DFT results

Compound & Case & Functional & Remark & ΔBE(Al 2p3/2) vs. the substrate peak [eV] \\
\hline
amorphous Al2O3 with 7.2 F per nm² & surface Al atom (bonded to 4 O and F, and to Cl of the adsorbate; 1.7 Å below the adsorbate-free surface's top heavy atom) beside intact adsorbed ZrCl4, coverage 0.90 per nm² & HSE06 ΔSCF on r²SCAN+rVV10 geometries & its lab check passed, but had no case like this; one small patch, and a learned potential made the glass; the surface is metastable, as it has a lower form; a bond of the surface opens & 0.44 \\